DFT results

Calculations on defect chalcopyrite HgGa2Te4 (I-4) with rSCAN yield a calculated smallest direct gap of 1.206 eV.
With HSEsol, we obtain for HfGeO₄ (P4̄m2) a calculated smallest direct gap of 2.357 eV.
Calculations on a two-dimensional crystal of SbAlSe₂Te (on the lattice of SbScSe2Te) with HSE06 yield a calculated smallest direct gap of 1.164 eV.
Calculations on SnHfSi₂O₈ (P2) with PBE0 yield a calculated smallest direct gap of 6.189 eV.